Calculated properties

[r2SCAN+rVV10 shifted to the HSE06 gap] CsTlPaCl6 (space group P-31c): optical absorption edge at 1 μm⁻¹ (direct transitions only) = 4.34 eV, theoretical absorption threshold measured from the band-gap energy = 1.35 eV, optical absorption edge at 10 μm⁻¹ (direct transitions only) = 6.00 eV, direct-transition absorption coefficient α(589 nm) = 0.00 per μm, η_max of an ideal 0.5 μm thick solar cell (direct transitions only) = 0.3 %
[r²SCAN] Sc5MgAl4 (space group P4/mmm, #123): V/N = 19.9 Å^3/atom
[r²SCAN] SrCuZn (space group C2/m, #12): mean Bader effective charge Q_B of Sr = 1.28 e, mean Bader effective charge Q_B of Cu = -0.77 e, mean Bader effective charge Q_B of Zn = -0.51 e
[HSE06] CeS2I2 (space group P-1): theoretical smallest valence-to-conduction band separation at the same k-point = 1.68 eV, theoretical band gap including spin-orbit coupling = 1.57 eV, theoretical spin-orbit-corrected direct band-gap energy = 1.60 eV